crystal; symmetry; system; functional; remark; result
Rb2Al2PbSn; P4mm; on the lattice of Rb2In2PbSn; PBEsol; doubtful; density of states within about 0.2 eV of the Fermi level 0.339 states/eV per atom
Lu3O4Br; P4/mmm; -; r2SCAN; doubtful: the cell is unstable against strain in DFT; "elastic constant C44 3.24 GPa; Poisson's ratio (Hill average) 0.324"
CO2; P4_2/mnm; started as P42/mnm; evGW0@r2SCAN; -; computed band gap 11.00 eV
NbWZr2S8; P3m1; at 1.5 GPa; PBEsol+DMFT; -; "largest lasting moment of a d shell in the paramagnet 0.269 μB; largest instantaneous moment of a d shell 1.694 μB; mass enhancement of the quasiparticles 1.167"
BaCaSnAs2 (barium calcium tin arsenide); Cmc2_1; -; PET-MAD-S 1.6 (machine-learned potential); -; bulk modulus 38 GPa
GaBPAs; R3m; -; HSE06; -; computed smallest direct gap 1.100 eV
intermetallic RhNi6Cu5; Immm; -; PBEsol; -; volume 11.0 Å³ per atom
La2NiCuSi4; Amm2; -2.4% biaxial strain in the (001) plane; r2SCAN; -; volume 17.8 Å³ per atom
AgMnS2 (silver manganese sulfide); R3m; -; SevenNet-l3i5 (machine-learned potential); -; formation energy -0.35 eV per atom
Zn2BeSe2Te; P3m1; -; r2SCAN0; -; computed band gap 2.66 eV
intermetallic WRu8; I4/mmm; -; WC; -; density of states within about 0.2 eV of the Fermi level 1.124 states/eV per atom
MgZnS2 (magnesium zinc sulfide); Cc; -; HSE06; -; "density 3.005 g/cm³; mean distance to the nearest neighbour 2.374 Å; lattice constant a 13.56 Å; lattice constant b 7.839 Å; lattice constant c 6.782 Å; β of the conventional cell 109.4 °"